Task: estimate the PBEsol on r2SCAN geometries result for substitutional Ca on the Mo site at the maximum of the generalized stacking fault energy (GSFE) curve for 1/2[1-11] slip on the (110) plane in molybdenum (Mo) in Im-3m (remark: not checked against measurements).
Answer: segregation energy (on the site nearest the fault plane, negative if bound) -0.625 eV

Task: estimate the PBEsol on r2SCAN geometries result for Ir replacing Pt at the coherent twin interface with (111) twin plane in platinum (Pt) in Fm-3m (remark: not checked against measurements).
Answer: segregation energy (on the site nearest the fault plane, negative if bound) 0.004 eV and segregation energy (on the lowest site near the fault, negative if bound) -0.016 eV

Q: What does RPBE on r2SCAN geometries give for substitutional As on the Au site at the maximum of the generalized stacking fault energy (GSFE) curve for 1/6[11-2] slip on the (111) plane in gold (Au) in Fm-3m (remark: not checked against measurements)?
A: The segregation energy (on the site nearest the fault plane, negative if bound) is -0.041 eV.

Q: What does PBEsol on rescaled r2SCAN geometries (VASP) give for Zr on Ge's site at the I3 (T2) stacking fault on (0001) in Ge in P63/mmc (charge 0) (remark: not checked against measurements; a lower structure may be missing)?
A: The segregation energy (on the site nearest the fault plane, negative if bound) is 0.612 eV and the segregation energy (on the lowest site near the fault, negative if bound) is -0.002 eV.

Task: estimate the r2SCAN+rVV10 on rescaled rev-vdW-DF2 geometries result for one S atom filling a single Ir vacancy 0.8 Å beneath the Si-terminated (011) facet of IrSi (c > a > b cell setting, S does not stay on the site when relaxed) (remark: the same calculation in rev-vdW-DF2 missed its lab check on pure metals; reference state: a whole plane shifted sideways, so it may depend on the slab's size).
Answer: segregation energy (from the like site 3.5 Å deep, negative if this site is favored) -1.80 eV

Task: estimate the r2SCAN+rVV10 on rescaled rev-vdW-DF2 geometries result for Ti in place of one Si atom 3.0 Å below the Co/Si-terminated CoSi(100) surface (remark: the same calculation in rev-vdW-DF2 missed its lab check on pure metals; the slab may have a lower magnetic state).
Answer: segregation energy (from the like site 4.4 Å deep, negative if this site is favored) -0.04 eV

Task: estimate the PBEsol on rescaled r2SCAN geometries (VASP) result for substitutional N on the Si site at the (111) extrinsic stacking fault in elemental silicon (Si) in Fd-3m (q = +1) (remark: not checked against measurements).
Answer: segregation energy (on the site nearest the fault plane, negative if bound) 0.039 eV and segregation energy (on the lowest site near the fault, negative if bound) -0.001 eV

Task: estimate the BEEF-vdW on rescaled rev-vdW-DF2 geometries result for B-substituted CoSi2(111) (Si-terminated, one Si → B, site depth 1.5 Å) (remark: the same calculation in rev-vdW-DF2 missed its lab check on pure metals; the thin clean slab is slightly more stable with its upper planes slid; reference state: a whole plane shifted sideways, so it may depend on the slab's size).
Answer: segregation energy (from the like site 6.1 Å deep, negative if this site is favored) -0.01 eV